{"formula": "the aqueous cleavage of the Si-Ge bond of Si(SiH3)2(OH)-GeH3 (a cluster model of SiGe) by F⁻", "case": "3 further explicit waters, etchant at 1 mol/L, an alternative to the lowest path found, direct path with no adduct", "xc": "r2SCAN-D4/SMD//B3LYP-D4", "remark": "this method missed its lab check; ωB97M-V's barriers for Ge and SiGe are far above those from measured etch rates", "Δ‡G at 25 °C (greatest increase from the reactants or any preceding local minimum) [kJ/mol]": 55.8}
{"formula": "gaseous Nb(NtBu)F", "case": "name: (tert-butylimido)fluoroniobium", "xc": "ωB97M-V//ωB97X-D3(BJ)", "remark": "not checked against measurements; a ground state's spin is unsure", "EA_ad [eV]": 1.20, "vertical photodetachment energy of the anion [eV]": 1.50}